Relaxed structures from a DFT study of interstitial C near the interface of amorphous Al2O3 on amorphous InGaZn4O7

They can include metastable forms and reference structures, such as a clean host or a free molecule. Learned potentials proposed many of the starting structures, and made any amorphous part.

A periodic cell (Al104CGa22In22O310Zn88, charge +2), relaxed in HSE06:
547
Lattice="11 11 0 -11 11 0 0 0 25.5228" pbc="T T T"
Zn 3.571 4.388 0.01
O 2.182 11.307 0.009
Al 3.617 12.348 0.037
Zn 3.574 15.404 0
Zn -0.611 18.87 0.03
Zn 0.554 12.34 0.14
O 5.519 14.84 0.146
O -5.457 14.965 0.102
Zn 0.551 1.36 0.162
O -2.406 7.779 0.166
O -2.549 18.682 0.17
Al -0.312 4.612 0.318
Zn 2.313 6.919 0.289
Zn -5.875 8.629 0.319
Al -0.254 15.57 0.295
Zn -0.448 7.92 0.416
Zn 5.107 8.583 0.384
Zn 2.22 18.051 0.439
O -3.973 9.738 0.534
O 6.973 9.722 0.547
Ga -4.354 11.496 0.455
Ga 6.629 11.504 0.491
In -3.58 16.692 0.515
In -3.408 5.854 0.648
O 3.225 8.805 0.749
O -7.724 8.937 0.726
Zn -2.384 13.349 1.297
O 3.038 5.603 1.441
O -4.96 7.239 1.407
Zn 8.622 13.273 1.42
O 3.095 16.648 1.375
O 6.075 7.119 1.498
O -7.048 12.928 1.614
O 3.975 12.857 1.695
O -0.545 1.572 1.83
O -0.594 12.566 1.79
O -3.311 15.029 1.909
O -3.219 3.96 2.048
In 7.79 8.497 2.037
O 0.134 15.396 2.007
O -0.158 4.541 2.104
O 0.859 7.618 2.107
In -3.234 8.489 2.087
O 6.87 12.334 2.114
O -4.148 12.373 2.054
In -5.295 14.168 2.196
In 5.734 14.196 2.234
O 1.211 18.627 2.152
Zn -6.489 6.538 2.374
Zn 1.363 5.734 2.546
Zn 4.497 6.428 2.468
O -2.402 6.594 2.552
Zn 2.382 8.876 2.563
Zn -8.404 9.016 2.581
Zn 1.483 16.673 2.581
O -1.974 17.678 2.606
Zn -0.301 10.912 2.746
O -1.424 20.474 2.848
O -1.448 9.35 2.946
Zn 10.855 10.992 2.872
O 1.689 10.67 3.019
Ga 3.071 11.954 3.035
Zn 0.262 2.881 3.122
O -9.142 10.765 3.08
Ga -7.931 12.176 3.068
Zn 0.357 13.805 3.116
O 4.929 15.884 3.302
O -6.156 15.709 3.43
Zn -0.149 19.089 3.409
C -1.612 16.89 3.52
In -2.112 4.84 3.632
Zn -0.495 7.701 3.559
O 3.785 7.878 3.613
O 6.974 9.482 3.615
O -4.014 9.674 3.615
O 2.086 2.605 3.739
O -7.077 7.974 3.656
O 4.404 10.995 3.849
O 2.197 13.42 3.822
Zn 6.296 11.646 3.87
Zn -4.457 11.774 3.933
In -2.574 15.055 4.024
O -6.425 12.067 4.089
O -0.634 17.239 4.271
Zn 5.262 8.931 4.45
O 5.54 13.54 4.362
O -4.178 13.837 4.363
O 1.872 5.552 4.477
Zn -5.494 8.799 4.508
Ga 8.642 9.958 4.53
O 2.081 16.449 4.47
Ga -2.296 9.992 4.611
In 3.522 14.813 4.612
O -0.841 3.411 4.695
In 3.214 3.954 4.785
O -0.699 11.148 4.758
O 10.277 11.103 4.822
O -0.733 14.233 4.812
Zn -5.223 5.699 4.857
O 0.901 8.413 4.91
O -1.081 6.324 5.013
Zn 1.078 10.363 5.044
Zn -5.256 16.598 4.969
O 0.944 19.405 5.003
Zn 2.588 7.383 5.102
Zn 2.655 18.353 5.066
O -3.413 4.994 5.322
O 7.678 11.343 5.341
Zn -10.036 10.321 5.43
O -3.232 11.355 5.483
O -2.044 19.371 5.475
O -4.626 7.342 5.61
O 6.101 7.365 5.61
Zn 4.226 11.453 5.745
In 0.484 15.739 5.657
O -3.385 16.217 5.698
In 0.291 4.859 5.761
O -2.077 8.618 5.807
Zn -6.753 11.436 5.838
Ga -2.851 6.838 5.945
Zn 9.399 12.519 5.943
Zn -1.534 12.464 6.047
O -5.87 9.748 6.135
O -6.348 15.436 6.149
O 4.663 15.625 6.099
O 5.093 9.765 6.197
O 2.374 11.172 6.222
In 6.433 14.214 6.213
Ga -3.182 18.036 6.173
O -8.587 11.227 6.305
In -4.511 14.179 6.416
In -0.265 7.983 6.638
O 1.794 3.624 6.65
O 1.847 14.542 6.699
In -0.358 18.973 6.692
O 3.202 7.744 6.891
Zn 6.615 10.822 6.934
O 3.234 18.763 6.872
Zn -4.338 10.768 6.968
O 5.343 12.455 7.03
Zn 1.534 1.688 7.098
O -5.567 12.43 7.088
Zn 1.523 12.632 7.052
O 8.151 13.394 7.158
Zn -5.687 8.184 7.308
Zn 5.194 8.216 7.343
O -2.754 13.423 7.296
O 0.445 17.117 7.276
O 0.522 6.167 7.429
Zn 2.674 9.597 7.513
O 0.652 20.545 7.479
O -0.303 1.511 7.59
Zn -8.301 9.563 7.56
O 0.723 9.371 7.707
O -0.272 12.435 7.661
O -2.273 6.904 7.765
O -2.204 18.184 7.782
Zn 4.671 5.106 8.022
Zn 4.676 16.106 7.987
O 6.242 15.027 8.224
Zn 2.306 17.748 8.198
Zn 2.257 6.821 8.28
O -4.806 14.995 8.375
Ga 1.955 3.864 8.537
O -4.291 9.569 8.475
O 6.73 9.629 8.455
Ga 1.971 14.804 8.549
Zn -1.323 2.87 8.558
O -5.423 6.744 8.556
O 5.602 6.752 8.552
Zn -6.741 12.205 8.636
Zn 4.228 12.169 8.604
Zn -1.246 13.866 8.621
Zn 0.025 10.825 8.734
Zn 0.022 21.905 8.697
Zn 6.981 13.359 8.838
Zn -3.712 5.626 8.864
O -7.163 10.316 8.942
O 3.817 10.282 8.942
O 2.551 13.1 8.938
O -8.431 13.153 8.89
Zn -3.946 13.335 8.942
Zn -0.779 5.736 8.984
Zn -0.788 16.738 8.951
O 3.089 5.15 9.117
O 3.081 16.136 9.105
Zn -3.783 16.574 9.069
In -2.67 8.509 9.187
O 0.38 4.016 9.421
O -2.225 4.464 9.354
In 8.272 8.601 9.361
O 0.38 15.036 9.409
O -2.224 15.498 9.384
O 9.532 10.184 9.738
O -1.531 10.139 9.751
O 2.246 18.819 9.751
O 2.396 7.708 9.93
O -5.302 12.384 9.996
O 5.682 12.38 9.966
Zn -5.306 10.229 10.143
Zn 5.671 10.258 10.12
O 8.549 13.048 10.1
O -2.378 13.057 10.17
O -0.55 7.132 10.297
O -9.819 11.004 10.276
O 1.159 10.966 10.333
O -0.579 18.131 10.268
O -3.469 7.079 10.442
Zn -5.474 7.259 10.42
Zn 5.463 7.288 10.421
O -3.507 18.065 10.495
In -8.159 9.621 10.716
In 2.829 9.61 10.734
Ga -2.437 11.376 10.902
Ga 8.575 11.398 10.872
In -8.839 12.714 11.005
In 2.144 12.687 11.029
Ga 1.071 18.285 11.034
Ga -2.587 3.685 11.131
Ga 1.083 7.263 11.106
O -6.267 8.821 11.246
Ga -2.552 14.685 11.185
Zn 3.447 5.115 11.269
O 4.756 8.862 11.271
O 7.256 10.247 11.291
Zn 3.465 16.102 11.274
Zn 0.395 4.398 11.396
O -3.832 10.377 11.408
Ga -5.59 13.492 11.428
Ga 5.396 13.475 11.413
O -4.379 14.911 11.379
O 6.592 14.897 11.361
Zn 0.418 15.415 11.393
Zn -0.232 9.968 11.47
O -7.293 14.193 11.482
O 3.698 14.185 11.499
Zn -0.196 21.02 11.45
Zn -2.022 6.953 11.762
O -7.505 11.323 11.829
O 3.501 11.317 11.83
Zn -2.007 17.933 11.78
O -1.407 4.934 11.858
O -1.377 15.947 11.882
O -6.06 6.14 11.967
O 4.931 6.143 11.966
O 1.71 16.801 12.023
O 1.21 19.82 12.036
O 1.693 5.76 12.074
O 1.195 8.809 12.084
O 0.728 2.663 12.168
O 9.775 11.44 12.235
O 0.717 13.672 12.163
O -1.226 11.417 12.258
O -1.587 8.649 12.673
O -1.57 19.649 12.651
Zn -4.532 5.298 12.795
Zn -4.537 16.318 12.808
O -2.552 2.639 12.89
O -2.53 13.656 12.928
Zn -6.262 7.851 13.003
Zn 4.731 7.853 13.008
Zn 7.764 9.566 13.043
Zn -3.243 9.577 13.064
O 5.645 12.614 13.13
Ga -0.813 2.01 13.168
O -5.362 12.646 13.151
Ga -0.802 12.989 13.168
Al -6.868 11.538 13.43
Al 4.128 11.536 13.433
O -3.005 6.238 13.624
O -2.992 17.24 13.635
Zn 0.018 8.577 13.741
Zn 0.04 19.578 13.704
Zn -1.336 5.289 13.817
Zn -1.326 16.286 13.842
O 3.004 7.534 13.892
O 3.009 18.547 13.889
Al 2.007 6.069 14.051
O -4.656 8.328 14.118
O 6.351 8.328 14.107
Ga -3.882 13.432 14.143
Ga 7.112 13.42 14.123
Zn -6.681 14.257 14.119
Zn 4.312 14.269 14.102
Al 2.014 17.088 14.054
Zn 1.581 2.686 14.163
O 2.728 4.426 14.238
O 0.22 6.66 14.245
Zn 1.577 13.706 14.174
O 2.727 15.446 14.232
O 0.233 17.672 14.245
O -6.763 9.99 14.343
O 4.23 9.985 14.345
O -7.799 12.663 14.295
O 3.201 12.677 14.284
O 6.179 15.063 14.346
O 0.214 1.252 14.435
O -0.491 3.717 14.4
O 0.233 12.253 14.437
O -0.454 14.73 14.416
O -4.811 15.076 14.355
O -3.787 10.646 14.624
O 7.219 10.64 14.601
O 1.248 20.635 14.844
O 1.246 9.634 14.871
Al -3.433 7.316 14.987
Al -8.135 8.933 14.954
Al 2.859 8.92 14.958
Al -3.43 18.321 14.993
Al -5.205 9.768 15.268
Al 5.797 9.765 15.253
Al -10.626 11.004 15.571
Al 0.377 11.012 15.584
O -1.954 7.825 15.842
O -3.19 12.893 15.781
O 7.799 12.885 15.766
O -1.953 18.827 15.855
O 4.342 5.687 16.003
O 1.822 6.005 15.993
O -1.279 10.423 15.959
O 9.718 10.422 15.958
Al -2.865 11.185 15.99
Al 8.132 11.179 15.979
O 4.35 16.697 16.015
O 1.83 17.018 16
Al -0.249 3.761 16.116
Al 0.185 6.698 16.069
Al -0.228 14.786 16.132
Al -5.106 15.78 16.073
Al 5.895 15.774 16.069
Al 0.197 17.719 16.071
Al 2.957 4.437 16.153
O -4.175 6.367 16.244
O -6.402 14.245 16.174
O 4.589 14.251 16.172
Al 2.966 15.449 16.161
O -4.192 17.379 16.24
O 1.488 3.257 16.264
O 1.504 14.271 16.275
O 5.334 11.164 16.549
O -0.906 5.407 16.582
O -7.806 8.422 16.594
O 3.188 8.402 16.595
O -5.665 11.161 16.561
O -0.891 16.429 16.594
O -4.621 8.899 16.704
O 6.381 8.903 16.692
O -3.609 4.146 16.981
Al -1.267 8.963 16.965
O -3.599 15.163 16.985
Al -1.265 19.97 16.974
O 0.327 8.18 17.07
O -10.093 11.536 17.076
O 0.887 11.565 17.09
Al -6.154 12.779 17.12
Al 4.84 12.783 17.112
O 0.337 19.201 17.074
O -1.155 2.855 17.249
O -1.147 13.891 17.259
Al 3.508 6.496 17.393
Al 3.517 17.5 17.414
Al 1.615 2 17.537
Al -2.465 5.367 17.534
Al -3.034 13.542 17.534
Al 7.959 13.527 17.526
Al -2.447 16.371 17.548
Al 1.618 13.016 17.55
O -3.256 11.017 17.729
O 7.741 11.015 17.724
Al -4.573 7.461 17.803
Al 6.422 7.46 17.791
Al 1.917 8.638 17.827
Al 1.931 19.659 17.829
O 3.067 4.73 17.928
O -7.715 12.535 17.935
O 3.286 12.534 17.937
O 3.076 15.738 17.942
Al -4.907 10.246 17.979
Al 6.088 10.245 17.964
O -4.826 13.342 18.208
O 6.168 13.326 18.205
O -5.972 6.565 18.441
O 5.02 6.563 18.421
O -3.216 6.598 18.571
O 2.416 7.186 18.616
O -3.217 17.605 18.57
O 2.426 18.207 18.626
O -1.518 9.43 18.661
O -1.519 20.435 18.671
O -8.773 10.039 18.838
O 2.214 10.029 18.818
O 1.086 2.943 18.927
O 1.097 13.958 18.943
Al -0.813 3.07 19.099
O -1.834 4.572 19.084
O -5.005 8.824 19.078
O 5.984 8.824 19.063
O -2.206 12.904 19.094
O 8.774 12.901 19.098
Al -0.804 14.084 19.107
O -1.829 15.588 19.105
Al -2.051 11.142 19.228
Al 8.939 11.142 19.237
Al -7.661 11.344 19.24
Al 3.325 11.329 19.228
O -5.904 11.139 19.311
O 5.084 11.119 19.311
Al 2.497 4.188 19.474
Al 2.523 15.197 19.498
Al -5.263 14.105 19.714
Al 5.752 14.095 19.715
Al -0.997 8.496 20.047
O -4.542 4.688 20.052
O 1.125 5.294 20.06
Al -2.813 5.619 20.143
Al -5.799 5.929 20.077
Al 5.178 5.932 20.056
O 0.729 8.405 20.121
O -7.064 14.113 20.084
O 3.96 14.108 20.102
O -4.554 15.699 20.053
O 1.148 16.315 20.067
Al -2.821 16.639 20.148
O 0.737 19.426 20.15
Al -0.986 19.516 20.062
O 10.669 11.259 20.248
Al 2.016 6.955 20.316
O -0.317 11.251 20.251
Al 2.037 17.974 20.331
Al 1.184 10.135 20.401
Al -9.816 10.165 20.398
O -1.653 6.984 20.459
Al 5.031 8.651 20.543
O -3.237 10.807 20.54
O -1.665 18.014 20.471
O 3.558 5.585 20.617
Al -5.946 8.638 20.562
O 7.756 10.795 20.558
O 3.581 16.573 20.637
Al -4.886 11.348 20.845
Al 6.1 11.332 20.83
O -8.552 11.444 20.771
O 2.455 11.408 20.766
O -0.487 3.028 20.942
O -0.474 14.042 20.948
O -7.669 8.325 20.973
O 3.306 8.347 20.955
O -5.107 13.069 21.137
O 5.918 13.053 21.137
O -5.13 7.154 21.185
O 5.843 7.163 21.158
Al 0.556 4.361 21.406
Al 0.574 15.375 21.404
O -1.475 9.178 21.628
O -5.704 9.993 21.636
Al -0.245 12.431 21.643
Al -0.262 1.426 21.659
O 5.309 9.979 21.655
O -1.458 20.198 21.657
Al -6.766 13.623 21.813
Al 4.278 13.621 21.832
O 2.175 3.774 22.028
O -2.621 5.539 22.014
O 2.186 14.758 22.014
O -2.621 16.555 22.019
O 1.826 6.646 22.12
O 1.847 17.657 22.135
Al -1.96 7.287 22.176
Al -2.578 10.487 22.2
Al 8.386 10.474 22.229
Al -1.968 18.293 22.19
O 0.97 10.044 22.335
O -10.05 10.107 22.329
Al 3.27 5.344 22.474
Al 2.36 11.305 22.548
O -1.755 12.129 22.496
O 9.242 12.098 22.535
Al 3.295 16.324 22.494
Al -8.653 11.334 22.56
Al -7.995 8.057 22.744
Al 2.963 8.079 22.717
O 3.966 12.142 22.755
O -7.048 12.154 22.764
O -6.308 15.08 22.763
O 4.72 15.064 22.818
O 1.06 1.632 22.921
O 1.086 12.593 22.897
O -0.203 15.859 22.932
O -0.206 4.811 22.96
Al 5.953 7.23 23.021
O -3.347 7.907 23.013
O 7.62 7.946 22.966
O -4.157 11.323 22.959
O 6.841 11.306 23.017
O 4.198 6.835 23.129
Al -5.009 7.202 23.07
O -6.771 6.807 23.153
Al -2.041 4.583 23.332
O -0.559 7.492 23.263
Al -0.372 9.305 23.345
Al -2.008 15.575 23.311
O -0.566 18.511 23.314
Al -0.386 20.355 23.301
Al -5.928 10.561 23.353
Al 5.061 10.578 23.371
O -3.432 14.388 23.363
O 7.572 14.367 23.402
O -7.743 9.848 23.452
O 3.263 9.852 23.475
Al -3.101 12.663 23.494
Al 0.82 6.364 23.634
Al 7.908 12.647 23.552
Al 0.87 17.348 23.648
Al 1.632 3.283 23.746
Al 1.655 14.241 23.728
O 8.947 9.912 23.903
O -2.021 9.951 23.865
Al -4.969 15.21 23.897
O -5.228 8.871 24.046
Al 6.053 15.202 23.999
O 2.289 5.111 24.075
O 5.744 8.839 24.088
O 2.269 16.07 24.06
O -4.492 16.876 24.112
O -4.46 5.866 24.219
O 1.942 7.875 24.199
O 1.974 18.858 24.23
Al -3.273 8.888 24.527
Al 7.638 8.881 24.512
O -7.984 13.752 24.717
O 2.992 13.728 24.767
Al -8.869 9.58 24.965
Al 2.132 9.569 24.988
O -5.952 11.418 25.047
O 0.34 14.134 24.983
O 0.299 20.54 25.018
O 0.399 3.187 25.095
O -1.917 4.767 25.109
O 0.31 9.549 25.059
O 5.041 11.411 25.073
O -1.896 15.758 25.095
O -2.997 12.477 25.215
O 8.022 12.457 25.278
O 0.376 6.166 25.415
O 0.355 17.177 25.419
O -8.844 11.335 25.453
Al -7.393 12.347 25.492
